Calculated properties

Compound & Space group & Theory & Result \\
\hline
stannite Cu2ZnGeS4 & I-42m & r²SCAN & Ge–S nearest-neighbor distance 2.26 Å; Cu–S nearest-neighbor distance 2.28 Å; Zn–S nearest-neighbor distance 2.35 Å \\
beta-Zn2P2O7 & C2/m & r²SCAN & P–O nearest-neighbor distance 1.52 Å; Zn–O nearest-neighbor distance 2.01 Å \\
ZnTe & P-3m1 & r2SCAN+rVV10 & Zn–Te nearest-neighbor distance 2.64 Å \\
Ca3Si2O7 & Ima2 & r²SCAN & Si–O nearest-neighbor distance 1.59 Å; Ca–O nearest-neighbor distance 2.22 Å \\
ThHTeBr & R3m & r2SCAN+rVV10 & Th–H nearest-neighbor distance 2.38 Å; H–Br nearest-neighbor distance 3.03 Å; Th–Te nearest-neighbor distance 3.11 Å \\
NbS3-HP & P21/m & r2SCAN+rVV10 & nearest-neighbour spacing d(S–S) 2.06 Å; Nb–S nearest-neighbor distance 2.47 Å \\
Zn4B6O13 & I-43m & r²SCAN & B–O nearest-neighbor distance 1.47 Å; Zn–O nearest-neighbor distance 1.96 Å \\
orthorhombic YCoO3 & - & r²SCAN & Co–O nearest-neighbor distance 1.91 Å; Y–O nearest-neighbor distance 2.22 Å \\